r2SCAN run on Mg7S5Se2 (R-3m), -2.4% biaxial strain parallel to (0001) finished: harmonic mean of the directional hole effective masses = 0.519 m0, E(ε) − E(0) = 12.09 meV per atom, avg. in-plane stress (+ = tension) = -4.513 GPa
r2SCAN+SOC run on MgY2Pd3 (P4/mmm) finished: atomic volume = 19.6 Å^3/atom